DFT results

DFT-PBEsol predicts that Sc2PdCuAl4 (space group Amm2, No. 38) (remark: without LO-TO splitting) has a highest optical phonon frequency at Γ of 381 cm-1.
DFT-PBEsol predicts that TiNbSi (space group P-62m) (remark: without LO-TO splitting) has a highest optical phonon frequency at Γ of 488 cm-1.
DFT-PBEsol gives Mg2ZrRh (space group P4mm, No. 99) (remark: without LO-TO splitting) a highest optical phonon frequency at Γ of 270 cm-1.
DFT-PBEsol gives Ba2IrAuGe (space group P4/nmm, No. 129) (remark: without LO-TO splitting) a highest optical phonon frequency at Γ of 216 cm-1.
rVV10 predicts that Ca2PbBr6 (space group C2/m) (remark: without LO-TO splitting) has a highest optical phonon frequency at Γ of 222 cm-1.
PET-OMAD-S (machine-learned potential) predicts that Pt3SeTe5 (space group P31m, No. 157) (remark: without LO-TO splitting) has a highest optical phonon frequency at Γ of 181 cm-1.
PET-OMat-S (machine-learned potential) gives MgWRh2 (space group P4/mmm, No. 123) (remark: without LO-TO splitting) a highest optical phonon frequency at Γ of 293 cm-1.
SevenNet-0 (machine-learned potential) gives Ti2VSi6 (space group C222, No. 21) (remark: without LO-TO splitting) a highest optical phonon frequency at Γ of 356 cm-1.
MACE-MPA-0 (machine-learned potential) gives SrPt2CuSi2 (space group P-3m1) (remark: without LO-TO splitting) a highest optical phonon frequency at Γ of 284 cm-1.
PET-MAD-S 1.6 (machine-learned potential) gives Ba2N2F (space group C2/c) (remark: without LO-TO splitting) a highest optical phonon frequency at Γ of 1316 cm-1.
SevenNet-0 (machine-learned potential) gives BaMgPtGe2 (space group I-4m2, No. 119) (remark: without LO-TO splitting) a highest optical phonon frequency at Γ of 245 cm-1.
DFT-PBEsol gives AlTiSiN (space group P63mc, No. 186) (remark: without LO-TO splitting) a highest optical phonon frequency at Γ of 539 cm-1.
PET-OMat-S (machine-learned potential) predicts that Hf4VN4 (space group I4/m, No. 87) (remark: without LO-TO splitting) has a highest optical phonon frequency at Γ of 588 cm-1.
DFT-PBEsol predicts that Sc2Al3Ge2 (space group C2/m, No. 12) (remark: without LO-TO splitting) has a highest optical phonon frequency at Γ of 343 cm-1.
PET-OMAD-S (machine-learned potential) gives Ti2V3C4 (space group C2/m) (remark: without LO-TO splitting) a highest optical phonon frequency at Γ of 736 cm-1.
DFT-PBEsol gives MgHf4Zn (space group P4/mmm, No. 123) (remark: without LO-TO splitting) a highest optical phonon frequency at Γ of 225 cm-1.